First-principles data

CsRbTlBi [No. 44] by DFT-PBEsol -> volume 43.0 Å³ per atom
NiBiTe(11-20) [No. 156], 16.0 Å film by DFT-HSE06 -> density of states within about 0.2 eV of the Fermi level 0.315 states/eV per atom
Y6RuGa2 [P-62m] by DFT-r2SCAN -> formation energy -0.47 eV per atom
FeNi2InC [No. 123], neutral C-site vacancy, 30-atom cell by DFT-PBEsol (remark: not the ground state; doubtful) -> density of states within about 0.4 eV of the Fermi level 0.641 states/eV per atom, spin polarisation near the Fermi level 0.02 %, net spin moment of the cell 0.468 μB, largest spin moment on one atom 1.252 μB
bridgmanite (MgSiO3) [No. 62], Cr incorporated on the Mg sublattice, 1 in 8 by DFT-HSE06 (remark: doubtful) -> calculated widest gap near the Fermi level 3.919 eV [measured: undoped MgSiO3 (enstatite, Pbca): band gap 8.8 eV (300 K, normal-incidence specular reflectance)]
Ga2Al4AsSb5 [No. 5] by DFT-r2SCAN -> lattice constant a 6.084 Å, lattice constant b 18.23 Å, lattice constant c 6.086 Å
SrV2O5 [P21/m], Y substituting for Sr, 1 in 4 by r²SCAN0 -> calculated widest gap near the Fermi level 2.564 eV, calculated gap between filled and empty levels 0.000 eV
Ta3TiMo2Pt2 [No. 107] by DFT-r2SCAN (remark: doubtful: the cell and its end members may not have kept one structure) -> energy of mixing from Ti2MoPt and Ta2MoPt in the P4/mmm structure -15.83 meV/atom